Task: estimate the r2SCAN+rVV10 result for an MFM capacitor at 0 V (ferroelectric: Pca21 Hf₀.₅Zr₀.₅O₂ (111), both electrodes: Ir (111)) (6 cation planes thick, ordered alloy, fcc Ir strained to fit the film, abrupt single-domain model, polarization counted from cubic fluorite, with 1 O added for each outermost cation at its top interface, polarized away from the top interface) (remark: not checked against measurements).
Answer: out-of-plane polarization in the film's middle as a share of the bulk's 61 %